Computed values

| crystal | space group | theory | wavelength at the reflectance minimum [nm] | reflectivity at the bottom of the spectral dip [%] |
|---|---|---|---|---|
| Sr2Pd3Bi3 | Immm | r2SCAN+rVV10 | 560 | 43 |
| α-Sn | Fd-3m | DFT-r2SCAN | 580 | 41 |
| MgNbNiIr | F-43m | DFT-r2SCAN | 560 | 49 |
| Mg2ZrCo | P4mm | DFT-r2SCAN | 550 | 51 |
| HfTaNi6 | P-6m2 | DFT-r2SCAN | 600 | 56 |
| BaPtZn2 | Cmcm | DFT-r2SCAN | 390 | 42 |
| TiVMoRh | P4mm | DFT-r2SCAN | 420 | 54 |
| Sb2Br9 | P-3m1 | r2SCAN+rVV10 | 520 | 7 |
| Ba2Zn3Ga | Cm | DFT-r2SCAN | 500 | 46 |
| BaAgS2 | P4/mmm | r2SCAN+rVV10 | 460 | 10 |
| TiNiCu2 | F-43m | DFT-r2SCAN | 410 | 49 |
| SmPt2Ge2 | P4/nmm | DFT-r2SCAN | 500 | 35 |